DFT results

PbSbO2Cl [Cmcm]
functional: strained cells' levels (r2SCAN, without spin-orbit coupling)
deformation potential constant for holes: 2.0 eV

CaPb2O3 [Pnma]
functional: strained cells' levels (r2SCAN, without spin-orbit coupling)
deformation potential constant for holes: 1.3 eV

beta-CdP2 [P43212]
functional: strained cells' levels (r2SCAN, without spin-orbit coupling)
deformation potential constant for holes: 0.8 eV

lead hexathiohypodiphosphate [P2$_{1}$/c]
functional: strained cells' levels (r2SCAN, without spin-orbit coupling)
deformation potential constant for holes: 1.1 eV

Nb2Ni3Se8 [Pbam]
functional: strained cells' levels (r2SCAN, without spin-orbit coupling)
deformation potential constant for holes: 1.3 eV

Sr$_{3}$SbBO$_{3}$ [P6$_{3}$/mmc]
functional: strained cells' levels (r2SCAN, without spin-orbit coupling)
deformation potential constant for holes: 3.0 eV

CaZn$_{2}$O$_{3}$ [Cmc2$_{1}$]
functional: strained cells' levels (r2SCAN, without spin-orbit coupling)
deformation potential constant for holes: 0.6 eV

chalcopyrite CuAlSe2 [I-42d]
functional: strained cells' levels (r2SCAN, without spin-orbit coupling)
deformation potential constant for holes: 0.7 eV